Simulation summary

| compound | symmetry | theory | result |
|---|---|---|---|
| LaSb5O12 | #166 | r2SCAN meta-GGA | effective mass of conduction electrons within the a–b plane 1.4 m0; c-axis electron effective mass 1.8 m0 |
| C8H12N2O4S2Zn | P21 | r²SCAN+rVV10 | effective electron mass at 6° to the ab-plane normal 5.4 m0; me* along b 9.5 m0; electron m* at 6° relative to the a axis 10 m0 |
| ScCo2RbCl8 | #12 | r²SCAN+U+rVV10 | me* along b 12 m0; electron m* at 4° relative to the a axis 25 m0 |
| Mn2CaO4 | #70 | r²SCAN+U | effective mass of electrons along the crystallographic a axis 0.67 m0; me* along b 1.1 m0; c-axis electron effective mass 8.9 m0 |
| SrBaSiSe4 | #11 | r²SCAN+rVV10 | effective electron mass at 10° to the c direction 0.39 m0; me* along b 0.47 m0; electron effective mass at 10° from the normal to the bc plane 1.8 m0 |
| Fe6OF11 | Amm2 | r²SCAN+U | effective mass of electrons along the crystallographic a axis 16 m0 |
| ordered ZnSe0.5S0.5 | #115 | r2SCAN meta-GGA | effective mass of conduction electrons within the a–b plane 0.17 m0; c-axis electron effective mass 0.17 m0 |
| Rb3LaF6 | C2/m | r2SCAN meta-GGA | electron effective mass at 7° from the normal to the bc plane 0.54 m0; me* along b 0.56 m0; effective electron mass at 7° to the c direction 0.61 m0 |
| ZrNiBi2O6 | #14 | r²SCAN+U | electron effective mass at 13° from the normal to the bc plane 0.65 m0; effective electron mass at 13° to the c direction 0.84 m0; me* along b 3.2 m0 |
| Ba3Si2As4 | C2/c | r²SCAN+rVV10 | me* along b 0.28 m0; electron m* at 8° relative to the a axis 0.33 m0; effective electron mass at 8° to the ab-plane normal 2.1 m0 |
| NaRb2BP2 | #12 | r²SCAN+rVV10 | electron m* at 5° relative to the a axis 0.55 m0; me* along b 1.1 m0; effective electron mass at 5° to the ab-plane normal 2.5 m0 |
| ilmenite-type potassium metaantimonate | - | r2SCAN meta-GGA | effective mass of conduction electrons within the a–b plane 0.39 m0; c-axis electron effective mass 0.73 m0 |
| WMnF6 | #148 | r²SCAN+U | c-axis electron effective mass 12 m0 |
| Na5TiCl8 | Cmmm | r²SCAN+U+rVV10 | c-axis electron effective mass 11 m0; effective mass of electrons along the crystallographic a axis 13 m0; me* along b 13 m0 |
| Zn3PBr2F | #6 | r²SCAN+rVV10 | electron effective mass at 5° from the normal to the bc plane 0.33 m0; conduction-band effective mass normal to that direction 0.26 m0 |
| RhAuF6 | #12 | r²SCAN+rVV10 | electron effective mass along a direction 3° from [101] 0.52 m0; electron effective mass along a direction 3° from [10−1] 3.3 m0; me* along b 18 m0 |
| AlInHgTe4 | #82 | r²SCAN+rVV10 | effective mass of conduction electrons within the a–b plane 0.15 m0; c-axis electron effective mass 0.27 m0 |
| K2AlP2S7 | C2/m | r²SCAN+rVV10 | me* along b 0.37 m0; effective electron mass at 6° to the c direction 1.9 m0; electron effective mass at 6° from the normal to the bc plane 21 m0 |
| Mn5NiBr12 | #12 | r²SCAN+U+rVV10 | effective mass of electrons along the crystallographic a axis 25 m0; me* along b 25 m0 |
| RuAgF7 | #14 | r2SCAN meta-GGA | me* along b 0.88 m0 |
| CdDyCsSe3 | #63 | r²SCAN+rVV10 | effective mass of electrons along the crystallographic a axis 0.28 m0; c-axis electron effective mass 1.1 m0; me* along b 1.2 m0 |
| lithium chromium diphosphate | #4 | r²SCAN+U | me* along b 1.9 m0; effective electron mass at 19° to the c direction 2.0 m0; electron effective mass at 19° from the normal to the bc plane 4.4 m0 |
| BaSbO2Cl | #63 | r2SCAN meta-GGA | c-axis electron effective mass 0.53 m0; effective mass of electrons along the crystallographic a axis 1.1 m0; me* along b 2.1 m0 |
| C16H30N2O4 | #5 | r²SCAN+rVV10 | electron effective mass along a direction 26° from [10−1] 0.95 m0; electron effective mass along a direction 34° from [101] 1.6 m0; me* along b 3.2 m0 |
| ScV2O6 | Cm | r²SCAN+U | me* along b 1.8 m0; electron m* at 12° relative to the a axis 13 m0; effective electron mass at 12° to the ab-plane normal 36 m0 |
| C12H12N2O7 | #18 | r²SCAN+rVV10 | effective mass of electrons along the crystallographic a axis 1.7 m0; c-axis electron effective mass 2.1 m0; me* along b 37 m0 |
| CuMnPdO4 | Imma | r²SCAN+U | effective mass of electrons along the crystallographic a axis 0.47 m0; c-axis electron effective mass 0.78 m0; me* along b 1.3 m0 |
| Hf7ZrO16 | P1 | r2SCAN meta-GGA | effective electron mass along a direction 36° from [010] 2.5 m0; conduction-band effective mass 32° off the ac-plane normal 3.0 m0; effective electron mass at 21° to the c direction 5.0 m0 |
| Sr2CdBr6 | P-3 | r²SCAN+rVV10 | effective mass of conduction electrons within the a–b plane 0.39 m0; c-axis electron effective mass 0.61 m0 |
| CeNa2As2 | #164 | r²SCAN+rVV10 | effective mass of conduction electrons within the a–b plane 42 m0 |
| IrCoPrO6 | #149 | r²SCAN+U | effective mass of conduction electrons within the a–b plane 8.1 m0 |
| NpPb2SrO6 | #146 | r2SCAN meta-GGA | effective mass of conduction electrons within the a–b plane 13 m0; c-axis electron effective mass 25 m0 |